Computed values

At the r2SCAN with HSE06 band edges level, a film of crystalline W3TiN4 on a-Al2O3, with 7 interfacial O atoms per nm² (remark: a learned potential made the glass; doubtful) shows a hole barrier of 2.608 eV.

According to HSE06, the Si0.5Ge0.5/Ge(001) heterojunction with an interfacial Ge or Si atom replaced by P (1.55×10¹⁴ per cm²) (remark: the alloy is an ordered stand-in) has a segregation energy (from the interior of Ge) of -0.21 eV, a segregation energy (from the interior of Si0.5Ge0.5) of 0.06 eV and a partition energy (inside Si0.5Ge0.5 less inside Ge) of -0.27 eV.

According to r2SCAN, a film of crystalline NbTaC2 on a-ZrO2 (remark: a learned potential made the glass) has a work function of the parted electrode of 3.568 eV and a unrelaxed work of separation of 2.068 J/m².

At the r2SCAN+rVV10 with HSE06 band edges level, Pt2B(0001) on CaZnF4(101) (remark: this method failed a lab check: a barrier's change between two metals on one substrate) shows an electron barrier of 3.15 eV and a hole barrier of 4.67 eV.